YInI6, V_I^0 in a sheet, 32-atom supercell by HSE12s -> calculated widest gap near the Fermi level 1.716 eV, calculated gap between filled and empty levels 0.780 eV, net spin moment of the cell 1 μB, largest spin moment on one atom 0.337 μB